First-principles data

When Si$_5$Ge$_3$Sn$_2$ (R3m) is calculated with optB88-vdW (remark: doubtful: it includes the strain energy of another functional's geometry), the energy of formation is 0.12 eV/atom.
When InSbSeTe$_2$ (R3m) is calculated with PBE+D3(BJ), the energy of formation is -0.25 eV/atom.
We ran PBE on In$_5$AlN$_4$AsP (Cm) and found that its energy of formation is -0.04 eV/atom.
We ran PBEsol on TiSiC$_2$ (R3m) and found that its energy of formation is -0.09 eV/atom.